Computed values

aluminum nitride, C_i, charge 0, spin 1, about Cs symmetry, nucleus: Al with 4 N at 1.92 to 1.96 Å, 2.49 Å from the atom with the most spin
functional: DD-PBE0 on HSE06 geometries
remark: the ground state is unsure; the isotropic part lacks core polarization
isotropic ²⁷Al hyperfine coupling a: -3.96 MHz
axial ²⁷Al hyperfine coupling b (A∥ = a + 2b): 1.75 MHz

sapphire (alumina), Cu_Al, charge -1, spin 1/2, about C1 symmetry, nucleus: Al with 6 O at 1.84 to 2.00 Å, 2.77 Å from the atom with the most spin
functional: r²SCAN on HSE06 geometries
remark: the isotropic part lacks core polarization
isotropic ²⁷Al hyperfine coupling a: -3.64 MHz
axial ²⁷Al hyperfine coupling b (A∥ = a + 2b): 0.75 MHz